DFT results

With r²SCAN, we obtain for the neutral Ge(Pt) defect in Pd3Pt3GeSi2 (space group No. 143) (27-atom cell) a mean outward NN displacement Δr around the defect of 0.164 Å and a largest atomic shift in the host crystal of 0.261 Å.

Calculations on the neutral V(Sb) defect in Ag2SrBaSb2 (space group No. 164) (24-atom cell) with revTPSS (remark: doubtful: the moment doesn't fit the electron count, so bands are partly filled on this k-mesh) yield a total magnetization of the cell of 0.554 μB and a maximum site-projected spin moment of 0.026 μB.

Calculations on a neutral Ca-on-Y antisite in CaYPd6 (space group P-6m2) (48-atom cell) with r²SCAN yield a N(E) within ~0.4 eV of EF of 0.653 states/eV per atom.

With r2SCAN50, we obtain for corundum-type In2O3 a calculated largest eigenvalue gap in the neighborhood of the Fermi level of 6.073 eV and a calculated occupied-unoccupied gap of 6.073 eV. Experiment gives it a band gap of 3.0 eV (corundum type, approximate).

With r2SCAN+D3(BJ), we obtain for the Bi(Se) defect in 2H-NbSe2 (1 in 36) (remark: doubtful: the cells may differ in a second way, such as a distortion that only some of them made, so their differences needn't come from the stated change) a N(E) within ~0.4 eV of EF of 0.650 states/eV per atom.

With SCAN, we obtain for the Sc(Nb) defect (3-fold site) in Nb4Ba5O15 (space group No. 164) (1 in 4) (remark: doubtful: it includes the strain energy of another functional's geometry) a substitution energy E_sub of 3.58 eV.

With mBEEF, we obtain for the neutral Mg(Se) defect (next to 1 Mg and 3 Zn) in Zn3Mg3S4Se2 (space group No. 8) (36-atom cell, from the pure elements) (remark: doubtful: it includes the strain energy of another functional's geometry) a ΔEf of 4.61 eV.

Calculations on a (110)-oriented surface of ZnCuHfMg (space group No. 216) (4.5 Å film) with GGA-PBEsol yield a N(E) within ~0.2 eV of EF of 0.599 states/eV per atom.

Calculations on the Ta(Nb) defect in a sheet of NbAsSe5 (1 in 4) with HSE yield a N(E) within ~0.4 eV of EF of 0.287 states/eV per atom.

With MS-B86bl, we obtain for La substituting for Y (site 1 of 2) in YPtAs (space group P63/mmc) (1 in 12) a N(E) within ~0.4 eV of EF of 0.276 states/eV per atom.

With r²SCAN, we obtain for a (010)-oriented surface of Ni2Ru3Mo (space group No. 38) (8.0 Å film) a N(E) within ~0.2 eV of EF of 1.200 states/eV per atom.

Calculations on the neutral H(i) defect in PbSr3Te4 (space group No. 47) (32-atom cell) with GGA-PBEsol yield a total magnetization of the cell of 1 μB and a maximum site-projected spin moment of 0.297 μB.

With GGA-PBEsol, we obtain for a neutral He interstitial in YRhAl5 (space group P4/mmm) (56-atom cell) (remark: doubtful) a N(E) within ~0.4 eV of EF of 0.248 states/eV per atom.

With r2SCAN+D3(BJ), we obtain for Sc substituting for Ti in TiSn3S5Se3 (space group Pm) (1 in 4) a lattice parameter a of 6.433 Å, a b of 3.685 Å, a lattice parameter c of 11.79 Å, a ⟨dNN⟩ (dopant site, 6-fold coordination) of 2.618 Å and a ΔV/V (per-atom volumes) of -0.652 %.

Calculations on a (100)-oriented surface of AlGaSb2 (space group No. 29) (15.0 Å film) with rev-vdW-DF2 yield an E_vac − E_CBM of 4.45 eV.

With rVV10, we obtain for a free-standing 2D crystal of Mo3WSe4Te4 (space group No. 8) (1 layer) a formation energy of -0.22 eV/atom.

Calculations on Al3Pd2PtZr3 (space group No. 189) with HISS yield a N(E) within ~0.2 eV of EF of 0.461 states/eV per atom.

With optB88-vdW, we obtain for a (001)-oriented surface of Ag4CaP2 (space group No. 136) (8.2 Å film) (remark: doubtful) a workfunction of 4.66 eV.

With GGA-PBEsol, we obtain for the Cr(P) defect in CuPN2 (space group No. 122) (1 in 8) a substitution energy E_sub of 0.19 eV.

With GGA-PBEsol, we obtain for a (010)-oriented surface of AgPd3Te (space group No. 11) (4.7 Å film) a workfunction of 4.55 eV.

Calculations on the neutral O(i) defect in CrMg6S8 (space group No. 225) (30-atom cell) with PBEsol+DMFT yield a largest paramagnetic-state d-shell local moment at long times of 3.108 μB and a largest unscreened (instantaneous) d-shell local moment of 3.337 μB.

With GGA-PBEsol, we obtain for Ge substituting for B in BaB2VO6 (space group R-3) (1 in 8) a N(E) within ~0.4 eV of EF of 0.326 states/eV per atom, a DOS spin polarization near EF of 99.63 %, a total magnetization of the cell of 5 μB and a maximum site-projected spin moment of 1.204 μB.

With r²SCAN, we obtain for a (110)-oriented surface of CuIr8 (space group No. 139) (11.4 Å film) a surface formation energy of 3.05 J/m^2.

With EV93, we obtain for In2Cu4TiSc (space group No. 123) a N(E) within ~0.4 eV of EF of 0.635 states/eV per atom.